Calculated properties

| Crystal | System | Method | Remark | Result |
|---|---|---|---|---|
| an O vacancy in amorphous In-Ga-Zn oxide (In:Ga:Zn = 1:1:2) | 162-atom sample no. 2 | HISS + transition-state theory with r2SCAN prefactors | a learned potential made the glass; not checked against measurements; the highest saddle's energy is only estimated | log₁₀(D / cm² s⁻¹) in charge state +2 at 100 °C -20.6; log₁₀(D / cm² s⁻¹) in charge state +2 at 200 °C -16.5; log₁₀(D / cm² s⁻¹) in charge state +2 at 300 °C -13.8; log₁₀(D / cm² s⁻¹) in charge state +2 at 400 °C -12.0 |
| interstitial H in a non-crystalline In-Ga-Zn mixed oxide (In:Ga:Zn = 1:4:1 by moles of metal) | 174-atom supercell, sample 3 | r2SCAN + transition-state theory | a learned potential made the glass; the activation energy is too high, to judge by measurements | log₁₀(D / cm² s⁻¹) in charge state +1 at 100 °C -19.6; log₁₀(D / cm² s⁻¹) in charge state +1 at 200 °C -15.8; log₁₀(D / cm² s⁻¹) in charge state +1 at 300 °C -13.4; log₁₀(D / cm² s⁻¹) in charge state +1 at 400 °C -11.6 |
| oxygen vacancy in amorphous indium–gallium–zinc oxide (In:Ga:Zn atomic ratio 2:1:1) | 171-atom supercell, sample 8 | HSE06 + transition-state theory with r2SCAN prefactors | a learned potential made the glass; not checked against measurements | log₁₀(D / cm² s⁻¹) in charge state +2 at 100 °C -23.5; log₁₀(D / cm² s⁻¹) in charge state +2 at 200 °C -19.0; log₁₀(D / cm² s⁻¹) in charge state +2 at 300 °C -16.0; log₁₀(D / cm² s⁻¹) in charge state +2 at 400 °C -14.0 |
| V_O in a-InGaZnO<sub>4</sub> | 168-atom supercell, sample 7 | HSE06 (relaxed in HSE06) + transition-state theory with r2SCAN prefactors | a learned potential made the glass; not checked against measurements; corrected for the glass's own relaxation | log₁₀(D / cm² s⁻¹) in charge state +2 at 100 °C -20.3; log₁₀(D / cm² s⁻¹) in charge state +2 at 200 °C -16.1; log₁₀(D / cm² s⁻¹) in charge state +2 at 300 °C -13.4; log₁₀(D / cm² s⁻¹) in charge state +2 at 400 °C -11.5 |
| oxygen vacancy in amorphous indium–gallium–zinc oxide (In:Ga:Zn atomic ratio 1:1:4) | 156-atom supercell, sample 5 | HSE06 (relaxed in HSE06) + transition-state theory with r2SCAN prefactors | a learned potential made the glass; not checked against measurements; corrected for the glass's own relaxation | log₁₀(D / cm² s⁻¹) in charge state +2 at 100 °C -19.9; log₁₀(D / cm² s⁻¹) in charge state +2 at 200 °C -15.9; log₁₀(D / cm² s⁻¹) in charge state +2 at 300 °C -13.3; log₁₀(D / cm² s⁻¹) in charge state +2 at 400 °C -11.5 |
| hydrogen interstitial defect in a-Ga-Zn-O, Ga/Zn = 1/1 | 162-atom supercell, sample 4 | r2SCAN + transition-state theory | a learned potential made the glass; the activation energy is too high, to judge by measurements | log10 of the effective defect diffusivity in cm²/s at 100 °C, Fermi level at the conduction band minimum, including trapping at charge -1 -16.9; log10 of the effective defect diffusivity in cm²/s at 200 °C, Fermi level at the conduction band minimum, including trapping at charge -1 -13.7; log10 of the effective defect diffusivity in cm²/s at 300 °C, Fermi level at the conduction band minimum, including trapping at charge -1 -11.6; log10 of the effective defect diffusivity in cm²/s at 400 °C, Fermi level at the conduction band minimum, including trapping at charge -1 -10.1 |
| hydrogen interstitial defect in a-In-Ga-O, In/Ga = 1/5 | 180-atom supercell, sample 5 | HISS + transition-state theory with r2SCAN prefactors | a learned potential made the glass; the activation energy is too high, to judge by measurements | log₁₀(D / cm² s⁻¹) in charge state +1 at 100 °C -20.0; log₁₀(D / cm² s⁻¹) in charge state +1 at 200 °C -15.9; log₁₀(D / cm² s⁻¹) in charge state +1 at 300 °C -13.2; log₁₀(D / cm² s⁻¹) in charge state +1 at 400 °C -11.4 |
| interstitial H in amorphous In-Zn oxide (In:Zn = 1:5) | 150-atom sample no. 3 | HSE06 + transition-state theory with r2SCAN prefactors | a learned potential made the glass; the activation energy is too high, to judge by measurements | log₁₀(D / cm² s⁻¹) in charge state +1 at 100 °C -16.7; log₁₀(D / cm² s⁻¹) in charge state +1 at 200 °C -13.4; log₁₀(D / cm² s⁻¹) in charge state +1 at 300 °C -11.3; log₁₀(D / cm² s⁻¹) in charge state +1 at 400 °C -9.8 |